Simulation summary

Fe3NiAu4 in P2/m / DFT (LDA) (remark: doubtful: the cell and its end members may not have kept one structure) / energy of mixing from Fe3Ni5 and Fe3Au5 in the P2/m structure 7.386 meV/atom
Fe3Ni3Au2 in P2/m / DFT (LDA) (remark: doubtful: the cell and its end members may not have kept one structure) / energy of mixing from Fe3Ni5 and Fe3Au5 in the P2/m structure 63.46 meV/atom